Relaxed structures from a DFT study of the etch step (*O)3Si(OH) + HCl(g) → (*O)2SiCl(OH) + *OH (HCl breaking the Si-O back bond) on α-quartz SiO2(10-10) with 7.6 vicinal silanols per nm²

They can include metastable forms, forms that only their symmetry keeps from distorting, and reference structures, such as a clean host or a free molecule. Many lattices were held, and may come from another functional. Learned potentials proposed many of the starting structures, and made any amorphous part.

A slab (1 Cl, 21 H, 70 O and 30 Si atoms), relaxed in r2SCAN+rVV10 with the first 50 atoms held:
122
Lattice="11.1211 0 0 0.9374 11.7659 0 0 0 25" pbc="T T F"
O 2.27 1.44 6
O 9.13 3.794 6
O 4.869 6.147 6
O 11.729 8.5 6
O 7.468 10.853 6
H 9.507 0.821 6.15
H 1.326 1.627 6.058
H 5.245 3.174 6.15
H 8.186 3.98 6.058
H 0.985 5.527 6.15
H 3.925 6.333 6.058
H 7.845 7.88 6.15
H 10.785 8.686 6.058
H 3.584 10.234 6.15
H 6.524 11.04 6.058
O 10.154 1.363 6.607
O 5.893 3.716 6.607
O 1.633 6.069 6.607
O 8.493 8.422 6.607
O 4.232 10.776 6.607
Si 2.844 0.477 7.166
Si 9.704 2.83 7.166
Si 5.443 5.183 7.166
Si 1.182 7.536 7.166
Si 8.042 9.889 7.166
O 4.239 1.069 7.729
O 11.099 3.422 7.729
O 6.838 5.776 7.729
O 2.577 8.129 7.729
O 9.437 10.482 7.729
O 1.736 0.404 8.335
O 8.596 2.757 8.335
O 4.335 5.111 8.335
O 11.195 7.464 8.335
O 6.935 9.817 8.335
O 6.589 1.14 8.897
O 2.328 3.493 8.897
O 9.188 5.846 8.897
O 4.928 8.199 8.897
O 11.788 10.553 8.897
Si 5.005 1.33 9.123
Si 0.744 3.684 9.123
Si 7.604 6.037 9.123
Si 3.343 8.39 9.123
Si 10.203 10.743 9.123
Si 8.002 1.723 9.425
Si 3.741 4.076 9.425
Si 10.601 6.429 9.425
Si 6.34 8.782 9.425
Si 2.079 11.135 9.425
O 9.004 0.482 9.653
O 4.744 2.835 9.653
O 0.484 5.19 9.651
O 7.347 7.543 9.653
O 3.083 9.896 9.652
O 4.45 0.281 10.217
O 11.31 2.634 10.215
O 7.011 4.982 10.193
O 2.798 7.347 10.233
O 9.67 9.698 10.228
O 0.939 0.155 10.818
O 7.788 2.506 10.816
O 3.535 4.859 10.82
O 10.411 7.212 10.821
O 6.147 9.567 10.818
Si 0.593 1.624 11.403
Si 7.42 3.975 11.382
Si 3.226 6.332 11.415
Si 10.09 8.684 11.406
Si 5.796 11.034 11.402
O 8.731 4.584 12.102
O 4.576 6.891 12.12
O 1.906 2.187 12.164
O 11.42 9.227 12.161
O 7.109 11.605 12.159
O 10.434 1.503 12.379
O 6.165 3.839 12.386
O 8.833 8.586 12.408
O 4.521 10.9 12.383
O 1.995 6.226 12.452
O 11.125 4.599 13.194
O 6.92 7.01 13.346
O 4.25 2.305 13.409
Si 9.561 4.895 13.445
O 9.466 11.713 13.401
Si 6.939 0.193 13.536
Si 2.661 2.543 13.548
Si 5.333 7.264 13.497
O 2.63 9.361 13.455
Si 1.044 9.626 13.535
Si 1.413 5.291 13.646
Si 9.981 0.625 13.663
Si 5.709 2.967 13.677
Si 8.37 7.666 13.659
Si 4.096 10.03 13.684
O 6.744 1.749 13.903
O 2.445 4.089 13.939
O 9.415 6.451 13.852
O 5.14 8.816 13.878
O 11.971 11.184 13.872
O 2.127 1.569 14.749
O 9.029 3.946 14.669
O 4.766 6.318 14.702
O 7.338 10.997 14.745
O 11.585 8.72 14.783
H 0.852 7.016 14.929
H 2.887 0.048 15.019
O 10.132 1.514 15.003
H 1.193 1.62 15.015
H 9.712 2.402 14.999
O 5.857 3.873 15.003
H 8.105 4.026 14.955
H 5.415 4.75 15.008
O 1.264 6.135 15.004
O 8.499 8.546 15.011
H 10.642 8.805 15.013
H 8.055 9.422 15.019
O 4.277 10.942 15.004
H 6.401 11.052 15.002
H 4.158 6.717 15.346
H 2.05 8.327 16.246
Cl 3.161 8.194 16.883

A slab (1 Cl, 21 H, 70 O and 30 Si atoms), relaxed in r2SCAN+rVV10 with the first 50 atoms held:
122
Lattice="11.1211 0 0 0.9374 11.7659 0 0 0 25" pbc="T T F"
O 2.27 1.44 6
O 9.13 3.794 6
O 4.869 6.147 6
O 11.729 8.5 6
O 7.468 10.853 6
H 9.507 0.821 6.15
H 1.326 1.627 6.058
H 5.245 3.174 6.15
H 8.186 3.98 6.058
H 0.985 5.527 6.15
H 3.925 6.333 6.058
H 7.845 7.88 6.15
H 10.785 8.686 6.058
H 3.584 10.234 6.15
H 6.524 11.04 6.058
O 10.154 1.363 6.607
O 5.893 3.716 6.607
O 1.633 6.069 6.607
O 8.493 8.422 6.607
O 4.232 10.776 6.607
Si 2.844 0.477 7.166
Si 9.704 2.83 7.166
Si 5.443 5.183 7.166
Si 1.182 7.536 7.166
Si 8.042 9.889 7.166
O 4.239 1.069 7.729
O 11.099 3.422 7.729
O 6.838 5.776 7.729
O 2.577 8.129 7.729
O 9.437 10.482 7.729
O 1.736 0.404 8.335
O 8.596 2.757 8.335
O 4.335 5.111 8.335
O 11.195 7.464 8.335
O 6.935 9.817 8.335
O 6.589 1.14 8.897
O 2.328 3.493 8.897
O 9.188 5.846 8.897
O 4.928 8.199 8.897
O 11.788 10.553 8.897
Si 5.005 1.33 9.123
Si 0.744 3.684 9.123
Si 7.604 6.037 9.123
Si 3.343 8.39 9.123
Si 10.203 10.743 9.123
Si 8.002 1.723 9.425
Si 3.741 4.076 9.425
Si 10.601 6.429 9.425
Si 6.34 8.782 9.425
Si 2.079 11.135 9.425
O 9.015 0.485 9.647
O 4.746 2.837 9.64
O 0.486 5.19 9.652
O 7.337 7.54 9.661
O 3.067 9.885 9.691
O 9.538 9.67 10.132
O 0.217 2.619 10.211
O 7.083 4.982 10.223
O 4.463 0.301 10.265
O 2.825 7.36 10.254
O 0.969 0.151 10.823
O 7.801 2.493 10.821
O 3.63 4.889 10.815
O 10.369 7.209 10.807
O 6.086 9.578 10.812
Si 9.95 8.68 11.331
Si 0.778 1.662 11.38
Si 7.594 3.992 11.387
Si 3.29 6.348 11.431
Si 5.811 11.044 11.455
O 2.191 2.234 11.926
H 2.74 9.342 11.946
O 9.007 4.502 11.993
O 11.249 9.344 11.995
O 4.589 6.969 12.185
O 7.169 11.541 12.175
O 2.03 6.16 12.413
O 8.718 8.522 12.355
O 6.448 3.964 12.511
O 10.833 1.651 12.575
O 4.598 10.935 12.555
O 8.747 0.113 12.857
O 2.55 9.141 12.874
O 4.498 2.331 13.167
Si 2.914 2.509 13.349
Si 1.025 9.528 13.316
Si 7.226 0.206 13.374
O 11.268 4.592 13.387
Si 9.68 4.838 13.428
O 6.926 6.947 13.489
Si 10.125 0.59 13.571
Si 5.351 7.297 13.584
Si 5.908 2.955 13.654
Si 1.602 5.241 13.675
Si 8.4 7.606 13.661
O 9.448 6.388 13.778
O 0.884 11.066 13.774
O 6.92 1.719 13.853
O 2.631 4.012 13.859
O 5.319 8.873 13.963
Si 4.63 10.32 14.078
O 2.492 1.42 14.487
O 11.685 8.507 14.501
O 9.071 3.877 14.602
O 8.099 10.992 14.677
O 4.739 6.359 14.768
H 10.772 8.568 14.838
H 1.607 1.415 14.87
H 8.172 4.037 14.927
H 8.474 9.442 14.926
O 5.605 11.342 14.929
O 9.969 1.282 15.016
H 9.622 2.196 15.012
O 1.76 6.126 15.022
H 3.79 6.399 14.987
H 1.339 7.012 14.978
O 8.698 8.479 14.986
O 5.884 3.761 15.056
H 5.46 4.641 15.058
H 7.22 11.083 15.108
H 4.172 0.34 15.259
Cl 3.13 10.166 15.472

A slab (1 Cl, 21 H, 70 O and 30 Si atoms), relaxed in r2SCAN+rVV10 with the first 50 atoms held:
122
Lattice="11.1211 0 0 0.9374 11.7659 0 0 0 25" pbc="T T F"
O 2.27 1.44 6
O 9.13 3.794 6
O 4.869 6.147 6
O 11.729 8.5 6
O 7.468 10.853 6
H 9.507 0.821 6.15
H 1.326 1.627 6.058
H 5.245 3.174 6.15
H 8.186 3.98 6.058
H 0.985 5.527 6.15
H 3.925 6.333 6.058
H 7.845 7.88 6.15
H 10.785 8.686 6.058
H 3.584 10.234 6.15
H 6.524 11.04 6.058
O 10.154 1.363 6.607
O 5.893 3.716 6.607
O 1.633 6.069 6.607
O 8.493 8.422 6.607
O 4.232 10.776 6.607
Si 2.844 0.477 7.166
Si 9.704 2.83 7.166
Si 5.443 5.183 7.166
Si 1.182 7.536 7.166
Si 8.042 9.889 7.166
O 4.239 1.069 7.729
O 11.099 3.422 7.729
O 6.838 5.776 7.729
O 2.577 8.129 7.729
O 9.437 10.482 7.729
O 1.736 0.404 8.335
O 8.596 2.757 8.335
O 4.335 5.111 8.335
O 11.195 7.464 8.335
O 6.935 9.817 8.335
O 6.589 1.14 8.897
O 2.328 3.493 8.897
O 9.188 5.846 8.897
O 4.928 8.199 8.897
O 11.788 10.553 8.897
Si 5.005 1.33 9.123
Si 0.744 3.684 9.123
Si 7.604 6.037 9.123
Si 3.343 8.39 9.123
Si 10.203 10.743 9.123
Si 8.002 1.723 9.425
Si 3.741 4.076 9.425
Si 10.601 6.429 9.425
Si 6.34 8.782 9.425
Si 2.079 11.135 9.425
O 9.005 0.482 9.654
O 4.744 2.835 9.654
O 0.484 5.19 9.651
O 7.347 7.543 9.653
O 3.084 9.896 9.651
O 4.453 0.283 10.223
O 11.316 2.639 10.222
O 7.013 4.982 10.193
O 2.788 7.345 10.227
O 9.659 9.69 10.213
O 0.957 0.163 10.817
O 7.787 2.506 10.815
O 3.53 4.859 10.82
O 10.416 7.212 10.822
O 6.144 9.562 10.819
Si 0.601 1.627 11.409
Si 7.415 3.973 11.383
Si 3.218 6.333 11.41
Si 10.132 8.699 11.391
Si 5.805 11.031 11.403
O 8.723 4.575 12.114
O 4.561 6.902 12.112
O 11.494 9.272 12.063
O 7.132 11.591 12.142
O 1.903 2.203 12.187
O 10.438 1.492 12.379
O 6.153 3.836 12.378
O 4.547 10.9 12.405
O 1.987 6.219 12.453
O 8.928 8.628 12.453
O 11.108 4.608 13.221
O 6.946 7.062 13.215
O 4.245 2.33 13.446
O 2.644 9.351 13.438
O 9.476 11.702 13.411
Si 6.948 0.18 13.526
Si 9.537 4.888 13.465
Si 5.365 7.264 13.463
Si 1.058 9.62 13.486
Si 2.654 2.551 13.577
Si 1.399 5.293 13.644
Si 8.381 7.68 13.645
Si 9.994 0.612 13.665
Si 5.723 2.964 13.68
Si 4.104 10.016 13.693
O 6.749 1.737 13.878
O 9.388 6.44 13.875
O 5.141 8.798 13.901
O 11.979 11.168 13.869
O 2.422 4.098 13.981
O 9.018 3.928 14.682
O 4.881 6.268 14.656
O 11.531 8.667 14.654
O 7.329 10.996 14.734
O 2.119 1.568 14.768
H 0.852 7.093 14.885
H 10.615 8.818 14.941
H 2.878 0.025 15.038
O 10.157 1.506 15.001
H 1.18 1.607 15.02
H 9.729 2.39 15
O 5.93 3.862 15.004
H 8.086 3.983 14.958
H 5.527 4.76 14.984
O 1.235 6.185 14.993
O 8.43 8.524 15.022
H 7.997 9.405 15.023
O 4.271 10.921 15.021
H 6.394 11.067 14.995
H 4.43 6.622 15.45
H 2.272 6.472 16.211
Cl 3.16 6.897 17.112

A slab (1 Cl, 21 H, 70 O and 30 Si atoms), relaxed in r2SCAN+rVV10 with the first 50 atoms held:
122
Lattice="11.1211 0 0 0.9374 11.7659 0 0 0 25" pbc="T T F"
O 2.27 1.44 6
O 9.13 3.794 6
O 4.869 6.147 6
O 11.729 8.5 6
O 7.468 10.853 6
H 9.507 0.821 6.15
H 1.326 1.627 6.058
H 5.245 3.174 6.15
H 8.186 3.98 6.058
H 0.985 5.527 6.15
H 3.925 6.333 6.058
H 7.845 7.88 6.15
H 10.785 8.686 6.058
H 3.584 10.234 6.15
H 6.524 11.04 6.058
O 10.154 1.363 6.607
O 5.893 3.716 6.607
O 1.633 6.069 6.607
O 8.493 8.422 6.607
O 4.232 10.776 6.607
Si 2.844 0.477 7.166
Si 9.704 2.83 7.166
Si 5.443 5.183 7.166
Si 1.182 7.536 7.166
Si 8.042 9.889 7.166
O 4.239 1.069 7.729
O 11.099 3.422 7.729
O 6.838 5.776 7.729
O 2.577 8.129 7.729
O 9.437 10.482 7.729
O 1.736 0.404 8.335
O 8.596 2.757 8.335
O 4.335 5.111 8.335
O 11.195 7.464 8.335
O 6.935 9.817 8.335
O 6.589 1.14 8.897
O 2.328 3.493 8.897
O 9.188 5.846 8.897
O 4.928 8.199 8.897
O 11.788 10.553 8.897
Si 5.005 1.33 9.123
Si 0.744 3.684 9.123
Si 7.604 6.037 9.123
Si 3.343 8.39 9.123
Si 10.203 10.743 9.123
Si 8.002 1.723 9.425
Si 3.741 4.076 9.425
Si 10.601 6.429 9.425
Si 6.34 8.782 9.425
Si 2.079 11.135 9.425
O 9.008 0.484 9.651
O 4.742 2.834 9.654
O 0.484 5.189 9.654
O 7.344 7.543 9.651
O 3.085 9.896 9.654
O 4.467 0.281 10.225
O 11.317 2.633 10.216
O 7.048 4.988 10.214
O 2.766 7.336 10.201
O 9.647 9.701 10.231
O 0.95 0.152 10.821
O 7.802 2.509 10.817
O 3.54 4.861 10.817
O 10.375 7.209 10.817
O 6.148 9.566 10.823
Si 0.628 1.628 11.397
Si 7.459 3.979 11.4
Si 3.176 6.329 11.39
Si 10.048 8.676 11.416
Si 5.892 11.054 11.396
O 1.967 2.187 12.12
O 4.48 6.927 12.133
O 11.398 9.221 12.125
O 7.26 11.618 12.057
O 8.774 4.541 12.155
O 10.5 1.526 12.41
O 6.182 3.86 12.382
O 1.91 6.187 12.38
O 8.823 8.572 12.459
O 4.708 10.99 12.492
O 2.685 9.393 13.158
O 6.861 6.96 13.26
O 4.298 2.288 13.407
O 11.12 4.641 13.386
Si 1.107 9.618 13.438
O 9.549 11.716 13.401
Si 7.026 0.211 13.47
Si 2.71 2.541 13.51
Si 9.532 4.889 13.539
Si 5.293 7.231 13.492
Si 4.106 10.009 13.622
Si 10.066 0.612 13.676
Si 5.754 2.967 13.662
Si 1.454 5.303 13.661
Si 8.283 7.649 13.689
O 6.81 1.761 13.843
O 0.942 11.172 13.841
O 2.496 4.089 13.887
O 9.319 6.433 13.932
O 5.103 8.783 13.918
O 2.148 1.571 14.708
O 9.011 3.902 14.736
O 4.762 6.265 14.701
O 11.705 8.691 14.677
O 7.357 11.032 14.659
H 2.732 0.025 14.933
H 1.164 7.09 14.947
O 10.228 1.489 15.025
H 1.214 1.649 14.976
H 9.777 2.361 15.042
O 5.906 3.843 15.01
H 8.082 3.958 15.016
H 5.478 4.727 15.019
O 1.587 6.205 14.992
H 3.838 6.342 14.992
H 7.873 9.404 15.009
O 4.025 10.867 15.011
H 6.467 11.208 14.992
O 8.169 8.476 15.053
H 0.79 9.053 15.558
H 3.107 10.199 16.288
Cl 2.28 9.686 17.184

A slab (1 Cl, 21 H, 70 O and 30 Si atoms), relaxed in r2SCAN+rVV10 with the first 50 atoms held:
122
Lattice="11.1211 0 0 0.9374 11.7659 0 0 0 25" pbc="T T F"
O 2.27 1.44 6
O 9.13 3.794 6
O 4.869 6.147 6
O 11.729 8.5 6
O 7.468 10.853 6
H 9.507 0.821 6.15
H 1.326 1.627 6.058
H 5.245 3.174 6.15
H 8.186 3.98 6.058
H 0.985 5.527 6.15
H 3.925 6.333 6.058
H 7.845 7.88 6.15
H 10.785 8.686 6.058
H 3.584 10.234 6.15
H 6.524 11.04 6.058
O 10.154 1.363 6.607
O 5.893 3.716 6.607
O 1.633 6.069 6.607
O 8.493 8.422 6.607
O 4.232 10.776 6.607
Si 2.844 0.477 7.166
Si 9.704 2.83 7.166
Si 5.443 5.183 7.166
Si 1.182 7.536 7.166
Si 8.042 9.889 7.166
O 4.239 1.069 7.729
O 11.099 3.422 7.729
O 6.838 5.776 7.729
O 2.577 8.129 7.729
O 9.437 10.482 7.729
O 1.736 0.404 8.335
O 8.596 2.757 8.335
O 4.335 5.111 8.335
O 11.195 7.464 8.335
O 6.935 9.817 8.335
O 6.589 1.14 8.897
O 2.328 3.493 8.897
O 9.188 5.846 8.897
O 4.928 8.199 8.897
O 11.788 10.553 8.897
Si 5.005 1.33 9.123
Si 0.744 3.684 9.123
Si 7.604 6.037 9.123
Si 3.343 8.39 9.123
Si 10.203 10.743 9.123
Si 8.002 1.723 9.425
Si 3.741 4.076 9.425
Si 10.601 6.429 9.425
Si 6.34 8.782 9.425
Si 2.079 11.135 9.425
O 9.004 0.482 9.653
O 4.744 2.835 9.653
O 0.484 5.189 9.652
O 7.347 7.543 9.654
O 3.083 9.896 9.651
O 4.449 0.282 10.218
O 11.309 2.635 10.215
O 7.012 4.983 10.194
O 2.799 7.348 10.234
O 9.668 9.697 10.228
O 0.939 0.155 10.818
O 7.788 2.506 10.816
O 3.537 4.86 10.819
O 10.412 7.213 10.82
O 6.147 9.567 10.818
Si 0.593 1.624 11.402
Si 7.42 3.975 11.383
Si 3.223 6.331 11.416
Si 10.088 8.684 11.406
Si 5.795 11.034 11.401
O 8.73 4.58 12.107
O 4.568 6.891 12.132
O 1.906 2.187 12.163
O 11.416 9.23 12.161
O 7.108 11.605 12.159
O 10.433 1.503 12.379
O 6.163 3.838 12.386
O 1.986 6.223 12.447
O 8.83 8.583 12.406
O 4.52 10.901 12.382
O 11.121 4.595 13.206
O 6.917 7.009 13.349
O 4.25 2.302 13.411
O 9.465 11.712 13.4
Si 6.938 0.193 13.535
Si 2.661 2.543 13.547
Si 9.558 4.894 13.452
Si 5.331 7.264 13.505
O 2.629 9.364 13.454
Si 1.042 9.628 13.534
Si 1.411 5.29 13.645
Si 9.98 0.626 13.663
Si 5.709 2.966 13.677
Si 8.368 7.665 13.659
Si 4.095 10.032 13.684
O 6.745 1.749 13.902
O 2.449 4.09 13.934
O 9.414 6.451 13.853
O 5.139 8.818 13.88
O 11.97 11.186 13.873
O 2.124 1.572 14.749
O 9.023 3.949 14.677
O 4.777 6.322 14.719
O 7.337 10.998 14.744
O 11.585 8.721 14.782
H 0.869 7.02 14.935
H 2.885 0.052 15.018
O 10.13 1.516 15.002
H 1.189 1.623 15.011
H 9.708 2.403 14.999
O 5.858 3.871 15.004
H 8.096 4.026 14.958
H 5.417 4.748 15.014
O 1.275 6.136 15.004
O 8.5 8.547 15.01
H 10.639 8.797 15.006
H 8.053 9.421 15.019
O 4.277 10.946 15.003
H 6.399 11.054 15.001
H 4.124 6.701 15.33
H 2.015 8.388 16.256
Cl 3.129 8.212 16.88

A slab (1 Cl, 21 H, 70 O and 30 Si atoms), relaxed in r2SCAN+rVV10 with the first 50 atoms held:
122
Lattice="11.1211 0 0 0.9374 11.7659 0 0 0 25" pbc="T T F"
O 2.27 1.44 6
O 9.13 3.794 6
O 4.869 6.147 6
O 11.729 8.5 6
O 7.468 10.853 6
H 9.507 0.821 6.15
H 1.326 1.627 6.058
H 5.245 3.174 6.15
H 8.186 3.98 6.058
H 0.985 5.527 6.15
H 3.925 6.333 6.058
H 7.845 7.88 6.15
H 10.785 8.686 6.058
H 3.584 10.234 6.15
H 6.524 11.04 6.058
O 10.154 1.363 6.607
O 5.893 3.716 6.607
O 1.633 6.069 6.607
O 8.493 8.422 6.607
O 4.232 10.776 6.607
Si 2.844 0.477 7.166
Si 9.704 2.83 7.166
Si 5.443 5.183 7.166
Si 1.182 7.536 7.166
Si 8.042 9.889 7.166
O 4.239 1.069 7.729
O 11.099 3.422 7.729
O 6.838 5.776 7.729
O 2.577 8.129 7.729
O 9.437 10.482 7.729
O 1.736 0.404 8.335
O 8.596 2.757 8.335
O 4.335 5.111 8.335
O 11.195 7.464 8.335
O 6.935 9.817 8.335
O 6.589 1.14 8.897
O 2.328 3.493 8.897
O 9.188 5.846 8.897
O 4.928 8.199 8.897
O 11.788 10.553 8.897
Si 5.005 1.33 9.123
Si 0.744 3.684 9.123
Si 7.604 6.037 9.123
Si 3.343 8.39 9.123
Si 10.203 10.743 9.123
Si 8.002 1.723 9.425
Si 3.741 4.076 9.425
Si 10.601 6.429 9.425
Si 6.34 8.782 9.425
Si 2.079 11.135 9.425
O 9.007 0.483 9.651
O 4.742 2.833 9.659
O 0.482 5.188 9.65
O 7.351 7.545 9.653
O 3.08 9.894 9.662
O 4.447 0.262 10.194
O 0.218 2.632 10.232
O 6.994 4.982 10.183
O 2.787 7.346 10.225
O 9.682 9.693 10.229
O 1.007 0.163 10.829
O 7.789 2.512 10.812
O 3.524 4.859 10.817
O 10.418 7.21 10.822
O 6.1 9.553 10.82
Si 0.651 1.635 11.428
Si 7.405 3.978 11.373
Si 3.19 6.326 11.409
Si 10.12 8.686 11.406
Si 5.902 11.058 11.376
O 7.33 11.589 11.922
O 8.71 4.603 12.086
O 4.517 6.887 12.149
O 1.955 2.213 12.196
O 11.453 9.226 12.156
O 10.497 1.476 12.406
O 6.161 3.845 12.389
O 1.938 6.219 12.425
O 8.886 8.598 12.434
H 3.942 10.916 12.477
O 4.876 11.099 12.629
O 11.069 4.607 13.203
O 6.901 7.09 13.212
Si 7.017 0.133 13.381
O 9.543 11.651 13.404
O 4.261 2.409 13.514
Si 9.5 4.871 13.46
Si 5.328 7.138 13.516
Si 2.66 2.581 13.622
Si 1.349 5.306 13.626
Si 8.347 7.669 13.641
Si 0.886 9.552 13.643
Si 10.044 0.593 13.687
Si 5.776 2.929 13.679
O 6.775 1.67 13.762
O 2.429 9.08 13.77
O 9.336 6.421 13.895
O 0.894 11.138 13.902
O 2.398 4.145 13.975
O 4.947 8.576 14.17
H 6.303 10.838 14.457
O 7.271 10.899 14.485
O 4.94 6.012 14.639
O 8.981 3.89 14.651
O 2.125 1.623 14.799
O 11.194 8.716 14.782
H 8.034 3.904 14.911
H 11.656 6.992 14.895
Si 3.55 8.908 14.93
O 10.142 1.486 15.024
H 9.717 2.371 15.001
O 6.145 3.75 15.029
O 1.147 6.226 14.957
O 8.389 8.534 15.011
H 10.249 8.86 14.991
H 7.947 9.413 14.962
H 1.194 1.637 15.065
H 5.717 4.638 15.063
H 4.348 6.376 15.331
H 2.385 7.131 15.691
O 3.191 7.66 15.907
Cl 3.833 10.585 16.003

A slab (1 Cl, 21 H, 70 O and 30 Si atoms), relaxed in r2SCAN+rVV10 with the first 50 atoms held:
122
Lattice="11.1211 0 0 0.9374 11.7659 0 0 0 25" pbc="T T F"
O 2.27 1.44 6
O 9.13 3.794 6
O 4.869 6.147 6
O 11.729 8.5 6
O 7.468 10.853 6
H 9.507 0.821 6.15
H 1.326 1.627 6.058
H 5.245 3.174 6.15
H 8.186 3.98 6.058
H 0.985 5.527 6.15
H 3.925 6.333 6.058
H 7.845 7.88 6.15
H 10.785 8.686 6.058
H 3.584 10.234 6.15
H 6.524 11.04 6.058
O 10.154 1.363 6.607
O 5.893 3.716 6.607
O 1.633 6.069 6.607
O 8.493 8.422 6.607
O 4.232 10.776 6.607
Si 2.844 0.477 7.166
Si 9.704 2.83 7.166
Si 5.443 5.183 7.166
Si 1.182 7.536 7.166
Si 8.042 9.889 7.166
O 4.239 1.069 7.729
O 11.099 3.422 7.729
O 6.838 5.776 7.729
O 2.577 8.129 7.729
O 9.437 10.482 7.729
O 1.736 0.404 8.335
O 8.596 2.757 8.335
O 4.335 5.111 8.335
O 11.195 7.464 8.335
O 6.935 9.817 8.335
O 6.589 1.14 8.897
O 2.328 3.493 8.897
O 9.188 5.846 8.897
O 4.928 8.199 8.897
O 11.788 10.553 8.897
Si 5.005 1.33 9.123
Si 0.744 3.684 9.123
Si 7.604 6.037 9.123
Si 3.343 8.39 9.123
Si 10.203 10.743 9.123
Si 8.002 1.723 9.425
Si 3.741 4.076 9.425
Si 10.601 6.429 9.425
Si 6.34 8.782 9.425
Si 2.079 11.135 9.425
O 0.484 5.19 9.648
O 9.006 0.482 9.651
O 4.745 2.834 9.659
O 7.349 7.545 9.655
O 3.08 9.893 9.666
O 4.419 0.258 10.175
O 0.22 2.635 10.238
O 7.007 4.981 10.187
O 2.801 7.348 10.237
O 9.683 9.692 10.227
O 0.977 0.158 10.827
O 7.8 2.51 10.814
O 3.539 4.859 10.819
O 10.428 7.215 10.821
O 6.087 9.551 10.82
Si 0.677 1.641 11.431
Si 7.458 3.988 11.371
Si 3.221 6.326 11.415
Si 10.132 8.693 11.405
Si 5.857 11.056 11.364
O 7.262 11.629 11.908
O 8.791 4.607 12.038
O 2.033 2.203 12.12
O 4.56 6.884 12.14
O 11.471 9.232 12.151
O 6.251 3.88 12.431
O 8.897 8.608 12.433
O 10.578 1.529 12.483
O 1.991 6.218 12.456
H 3.969 10.572 12.457
O 4.79 11.062 12.59
O 11.125 4.59 13.202
O 6.939 7.079 13.237
O 9.575 11.606 13.199
Si 7.061 0.124 13.32
O 4.34 2.376 13.414
Si 9.555 4.869 13.431
Si 2.736 2.551 13.549
Si 5.364 7.123 13.515
Si 1.41 5.266 13.635
Si 8.392 7.663 13.64
Si 0.903 9.564 13.635
Si 10.015 0.591 13.681
O 6.851 1.657 13.748
Si 5.84 2.908 13.669
O 2.471 9.138 13.733
O 2.467 4.101 13.949
O 9.399 6.425 13.856
O 12.002 11.143 13.931
O 4.971 8.569 14.159
O 7.361 10.878 14.446
H 6.395 10.81 14.453
O 8.993 3.914 14.62
O 4.96 6.002 14.636
O 2.105 1.676 14.742
H 2.185 0.717 14.764
O 11.262 8.684 14.775
H 8.052 3.95 14.888
H 0.587 6.93 14.904
Si 3.569 8.905 14.902
H 9.561 2.32 15.012
O 1.21 6.175 14.977
O 8.455 8.514 15.019
H 10.32 8.816 15.007
H 8.037 9.405 14.965
O 9.819 1.379 15.054
O 6.131 3.701 15.053
H 5.7 4.585 15.079
H 4.372 6.362 15.329
H 2.401 7.123 15.668
O 3.188 7.682 15.889
Cl 3.875 10.584 16.001

A slab (1 Cl, 21 H, 70 O and 30 Si atoms), relaxed in r2SCAN+rVV10 with the first 50 atoms held:
122
Lattice="11.1211 0 0 0.9374 11.7659 0 0 0 25" pbc="T T F"
O 2.27 1.44 6
O 9.13 3.794 6
O 4.869 6.147 6
O 11.729 8.5 6
O 7.468 10.853 6
H 9.507 0.821 6.15
H 1.326 1.627 6.058
H 5.245 3.174 6.15
H 8.186 3.98 6.058
H 0.985 5.527 6.15
H 3.925 6.333 6.058
H 7.845 7.88 6.15
H 10.785 8.686 6.058
H 3.584 10.234 6.15
H 6.524 11.04 6.058
O 10.154 1.363 6.607
O 5.893 3.716 6.607
O 1.633 6.069 6.607
O 8.493 8.422 6.607
O 4.232 10.776 6.607
Si 2.844 0.477 7.166
Si 9.704 2.83 7.166
Si 5.443 5.183 7.166
Si 1.182 7.536 7.166
Si 8.042 9.889 7.166
O 4.239 1.069 7.729
O 11.099 3.422 7.729
O 6.838 5.776 7.729
O 2.577 8.129 7.729
O 9.437 10.482 7.729
O 1.736 0.404 8.335
O 8.596 2.757 8.335
O 4.335 5.111 8.335
O 11.195 7.464 8.335
O 6.935 9.817 8.335
O 6.589 1.14 8.897
O 2.328 3.493 8.897
O 9.188 5.846 8.897
O 4.928 8.199 8.897
O 11.788 10.553 8.897
Si 5.005 1.33 9.123
Si 0.744 3.684 9.123
Si 7.604 6.037 9.123
Si 3.343 8.39 9.123
Si 10.203 10.743 9.123
Si 8.002 1.723 9.425
Si 3.741 4.076 9.425
Si 10.601 6.429 9.425
Si 6.34 8.782 9.425
Si 2.079 11.135 9.425
O 9.009 0.484 9.648
O 0.482 5.188 9.65
O 4.742 2.834 9.662
O 7.35 7.545 9.651
O 3.08 9.892 9.666
O 4.451 0.263 10.197
O 0.23 2.637 10.243
O 7.009 4.986 10.199
O 2.754 7.338 10.191
O 9.683 9.698 10.239
O 1.02 0.17 10.828
O 7.788 2.507 10.813
O 3.513 4.864 10.817
O 10.411 7.208 10.82
O 6.101 9.551 10.819
Si 0.667 1.638 11.436
Si 7.427 3.974 11.382
Si 3.164 6.339 11.381
Si 10.087 8.674 11.418
Si 5.897 11.052 11.379
O 7.32 11.589 11.933
O 8.75 4.571 12.087
O 4.485 6.927 12.109
O 1.967 2.23 12.214
O 11.41 9.203 12.195
O 10.517 1.473 12.417
O 6.194 3.841 12.415
O 1.899 6.258 12.384
O 8.816 8.547 12.405
H 3.954 10.787 12.495
O 4.863 11.08 12.623
O 11.099 4.592 13.248
O 6.852 7.018 13.315
Si 7.024 0.117 13.387
O 9.552 11.64 13.383
Si 9.52 4.855 13.471
Si 5.256 7.064 13.52
O 4.28 2.441 13.565
Si 2.678 2.637 13.623
Si 1.354 5.36 13.616
Si 8.313 7.635 13.647
Si 10.052 0.576 13.686
Si 5.814 2.926 13.706
Si 0.895 9.531 13.664
O 6.787 1.653 13.778
O 2.447 9.081 13.773
O 2.503 4.248 13.895
O 9.335 6.406 13.882
O 0.9 11.123 13.904
O 4.91 8.464 14.247
H 3.977 5.335 14.307
O 4.783 5.846 14.503
O 7.299 10.885 14.501
H 6.33 10.87 14.56
O 9.003 3.875 14.662
O 11.216 8.699 14.814
O 2.089 1.794 14.853
H 8.06 3.893 14.934
H 0.654 7.052 14.948
O 10.146 1.468 15.026
H 1.141 1.732 15.042
H 9.719 2.352 15.005
O 1.223 6.247 14.96
O 8.409 8.515 15.003
H 10.261 8.808 14.998
Si 3.547 8.959 14.981
H 7.965 9.394 14.969
O 6.208 3.726 15.067
H 5.777 4.603 15.138
Cl 3.985 10.749 15.811
H 2.508 7.227 15.918
O 3.051 7.995 16.162
